Within DFT-r2SCAN, Pt₂Sb (Cmc2₁) is found to have an interband ε2 (3 eV) of 16 and an interband ε2 (5 eV) of 8.9. Within DFT-r2SCAN, LiIr₅Be₆ (Immm) is found to have an interband ε2 (3 eV) of 13 and an interband ε2 (5 eV) of 7.6. Ag₅SeF₂ (Cm) was studied in DFT-r2SCAN, where its interband ε2 (0.5 eV) equals 0.00, its interband ε2 (0.75 eV) equals 0.00, its interband ε2 (1 eV) equals 0.32, its interband ε2 (1.25 eV) equals 3.2, its interband ε2 (1.5 eV) equals 6.9 and its interband ε2 (2 eV) equals 11. Sc₄NiBi₂ (I4/mcm) was studied in DFT-r2SCAN, where its interband ε2 (0.5 eV) equals 16, its interband ε2 (0.75 eV) equals 28, its interband ε2 (1 eV) equals 33, its interband ε2 (1.25 eV) equals 30, its interband ε2 (1.5 eV) equals 24 and its interband ε2 (2 eV) equals 13. TbNi₂Ge₂ (I4/mmm) was studied in DFT-r2SCAN, where its interband ε2 (3 eV) equals 9.5 and its interband ε2 (5 eV) equals 9.9. Within DFT-r2SCAN, ordered SrGa₀.₅Al₁.₅ (Pmm2) is found to have an interband ε2 (3 eV) of 15 and an interband ε2 (5 eV) of 5.0. Within r²SCAN+rVV10, Rb2MgTlSb2 (Ibam) is found to have an interband ε2 (3 eV) of 11 and an interband ε2 (5 eV) of 5.8. LaRhGa₅ (P4/mmm) was studied in DFT-r2SCAN, where its interband ε2 (0.5 eV) equals 43, its interband ε2 (0.75 eV) equals 36, its interband ε2 (1 eV) equals 31, its interband ε2 (1.25 eV) equals 29, its interband ε2 (1.5 eV) equals 27 and its interband ε2 (2 eV) equals 23.